Calculated properties

Crystal  Space group  Functional  Result  experiment
ScNi3Si2  P6/mmm  r²SCAN  net magnetization 0.12 μB/atom  -
La6AgAu5  Immm  r²SCAN  Au 5d orbital occupancy per atom 9.5; normalized first moment of the occupied Au 5d projected density of states about EF -4.86 eV  -
F5 Ni1 Zn1  #14  r2SCAN+U shifted to the HSE06 gap  n(0) 1.74; electronic part of the relative permittivity (εel) 3.02; refractive index at 589 nm 1.81; birefringence in the long-wavelength limit 0.243; optical birefringence at 589 nm 0.304; Abbe number Vd 13  -
tetragonal YLF  -  r²SCAN  calculated lowest direct bandgap 8.96 eV  optical gap 10.5 eV (host band transition energy)